Q: What does DFT-PBEsol give for the (101) surface of tetragonal MgCu₂Zn₄ in I4/mmm (7.7 Å thick film)?
A: The workfunction is 4.49 eV.

Q: What does MGGAC give for the (001) surface of AuAl8 in I4/mmm (6.0 Å film)?
A: The workfunction is 4.77 eV.

Task: estimate the DFT-PBEsol result for the (101̄0) surface of hexagonal La₃Pt₂NiIn₃ in P6̄2m (6.6 Å thick film).
Answer: workfunction 2.75 eV

Task: estimate the DFT-r2SCAN result for the (110) surface of tetragonal Zr₄AuAg in P4/mmm (9.2 Å thick film).
Answer: workfunction 3.77 eV

Task: estimate the DFT-HSE06 result for the (11-20) surface of Co3PdNi in R3m (6.4 Å film) (remark: doubtful: the run may have ended in a false, metastable or unconverged electronic or spin state).
Answer: workfunction 4.26 eV

Task: estimate the DFT-PBEsol result for the (112̄0) surface of trigonal CoAu₃Al₆ in P3m1 (8.5 Å thick film).
Answer: workfunction 4.66 eV

Task: estimate the optPBE-vdW result for a (100) film of BaMgIn3 (about 7 Å thick, with Tl for the outermost In).
Answer: workfunction 3.85 eV

Q: What does HSE06+D3(BJ) give for a sheet of monoclinic ZrSnS₂Te₂ in Pm (layer count 2) (remark: doubtful)?
A: The workfunction is 5.63 eV.